When BaSrAg2Sb2 (P-3m1) is calculated with SCAN, the calculated smallest direct gap is 0.369 eV.